First-principles data

Task: estimate the HSE06 result for Al4Ge2LaNi (R-3m) (+1% (0001) biaxial strain).
Answer: computed band gap 0.00 eV

Q: What does MS0 give for Hg2La3 (I4/mmm)?
A: The computed band gap is 0.00 eV.

Q: What does LDA (VWN) give for HfTi3 (P4/mmm)?
A: The computed band gap is 0.00 eV.

Task: estimate the LDA result for Rh4NiRuAl6 (I4/mmm).
Answer: computed band gap 0.00 eV

Task: estimate the r2SCAN result for pyrite-type N2Si.
Answer: computed band gap 5.75 eV

Q: What does HSE06 give for GeNZr2 (P63/mmc)?
A: The computed band gap is 0.00 eV.

Q: What does rMS-RPBEl give for Pt2S2Se2SnTe2 (Cm)?
A: The computed band gap is 0.20 eV.

Q: What does HSEsol+SOC give for BeHgMgS3 (Imm2) (-3% (001) biaxial strain)?
A: The computed band gap is 2.55 eV.

Measurements on unstrained InPd (B2, Pm-3m) find a band gap of 0 eV (a metal, no gap).
Task: estimate the PBEsol result for B2 InPd (-1.6% [110] uniaxial strain).
Answer: computed band gap 0.00 eV

Task: estimate the PBEsol result for AuSbSn2 (R-3m).
Answer: computed band gap 0.00 eV

Q: What does HLE17 give for Cs2F5Mo (P4/mmm) (-1.5% (001) biaxial strain) (remark: not the ground state)?
A: The computed band gap is 1.98 eV.

Q: What does HSE06 give for AgPtTi (I4mm) (same cell size and shape as TiNiAg)?
A: The computed band gap is 0.00 eV.

Task: estimate the PBEsol result for AgAuCdS4Si (I-4).
Answer: computed band gap 0.56 eV

Q: What does GW (G0W0@r2SCAN) give for MgZn2Se3 (P31m)?
A: The computed band gap is 3.05 eV.

Task: estimate the BLYP result for GaSc3Zn2 (P-3m1) (+1.6% biaxial strain parallel to (0001), zero out-of-plane strain).
Answer: computed band gap 0.00 eV

Q: What does OFR2 give for SnPtS3Te (Cm) (remark: doubtful: the gap is so narrow that the bands may be crossed or inverted)?
A: The computed band gap is 0.11 eV.

Q: What does HSE06 give for MoTa4Ti (C2/m)?
A: The computed band gap is 0.00 eV.

Task: estimate the HSE06 result for AgBiZn (C2/m).
Answer: computed band gap 0.00 eV

Q: What does TPSS give for CsS2Sc (P63/mmc) (-4.5% [1-100] uniaxial strain)?
A: The computed band gap is 1.52 eV.

Task: estimate the HSE06+D3(BJ) result for MoReS6Ti (Cm) (at 3 GPa).
Answer: computed band gap 0.00 eV

Q: What does HSE12s give for Al3CuPt4 (P4/mmm) (same cell size and shape as Ni4CuAl3)?
A: The computed band gap is 0.00 eV.

Q: What does HSE06 give for InAl2P3 (Imm2) (-1.2% biaxial strain in the (001) plane)?
A: The computed band gap is 2.15 eV.

Q: What does HISS give for Mg2Ti2Pd (I4/mmm)?
A: The computed band gap is 0.00 eV.

Q: What does HISS+SOC give for Cl4HgTi2 (C2/m) (at 1 GPa)?
A: The computed band gap is 0.48 eV.